Calculated properties

MgCdPb2O4 [I4mm] by rVV10 → formation energy -1.39 eV/atom